formula & symmetry & system & theory & computed band gap [eV] & expt. \\
\hline
Zr3TiO8 & P-43m & +1.2% biaxial strain in the (001) plane & DD-r2SCANH & 5.50 & - \\
CsBiS₂ & R3m & - & GW (G0W0@r2SCAN) & 2.07 & CsBiS2 (γ): band gap 1.1 eV \\
Sr3Sc2O6 & I4/mmm & +6.75% shear strain between [100] and [001] & PBEsol & 2.63 & - \\
VRu₃ & Imm2 & - & mBEEF & 0.00 & - \\